Computed values

Formula	Symmetry	Theory	Result
SrCoGe	Pnma	r²SCAN	distance to the next valence band of its spin 0.00 eV
monoclinic SnAg2Se2	C2/c	r²SCAN+rVV10	band centre from the Fermi level (filled shells, Se 4p) -3.16 eV